Computed values

crystal & case & theory & remark & grafting energy per molecule from the vapour onto the ungrafted surface (favourable when negative) [eV] \\
\hline
bare Cu(100) substrate & ordered monolayer of the thiol C12H23F3S (R-SH → RS* + ½ H2, R = 12,12,12-trifluorododecyl), surface density 3.16 molecules per nm², 1 in each cell & optB88-vdW on rev-vdW-DF2 geometries & not checked against measurements; without the metal adatoms that real thiolates bind & -2.80 \\